Computed values

Formula; Space group; Theory; Result
Cu3TiTe2S2; Cmm2; r2SCAN; "intensity reflection coefficient at 450 nm 33 %; intensity reflection coefficient at 550 nm 33 %; intensity reflection coefficient at 633 nm 24 %; intensity reflection coefficient at 650 nm 22 %"
Na2NiPdF8; Cmmm; r2SCAN+U; calculated minimum direct band gap 1.42 eV
Ca2In3Ga; Pmm2; r2SCAN; "Ga 4p orbital occupancy per atom 2.6; occupied Ga 4p band centre relative to EF -2.67 eV"
Ca2Pt7InP3; I-4m2; r2SCAN; "partial DOS of Ca 3d states at EF per eV and Ca atom 0.15; partial DOS of Pt 5d states at EF per eV and Pt atom 0.31; partial DOS of In 5s states at EF per eV and In atom 0.047; partial DOS of In 5p states at EF per eV and In atom 0.13; partial DOS of P 3p states at EF per eV and P atom 0.30"
Ti4Ni15Ga; P4/mmm; r2SCAN; "magnetic polarization J 0.011 T; spin polarization at the Fermi level -42 %"
RbLiZnS2; I-4m2; r2SCAN; "Rb 4p orbital occupancy per atom 6.0; VBM-referenced center of mass of the occupied Rb 4p partial DOS -10.23 eV; Zn 3d orbital occupancy per atom 10; VBM-referenced center of mass of the occupied Zn 3d partial DOS -5.86 eV; S 3p orbital occupancy per atom 5.3; VBM-referenced center of mass of the occupied S 3p partial DOS -1.51 eV"
Ba3Rh2Zn4; C2/m; r2SCAN; ΔHf -0.30 eV/atom
La2Si; P-62m; r2SCAN; volume per atom 29.4 Å³ per atom